DFT results

We ran r²SCAN on Sr2InAg4Ga3 (P-4m2) and found that its lattice constant a is 4.508 Å, its lattice constant c is 11.15 Å, its density is 6.819 g/cm³, its mean distance to the nearest neighbour is 2.806 Å and its mean distance from In to its 4 nearest neighbours is 2.779 Å. We ran r2SCAN+rVV10 on the (001) SrLaAu3 surface (Cmcm) (film 6.9 angstroms in thickness) and found that its calculated band gap is 0.00 eV.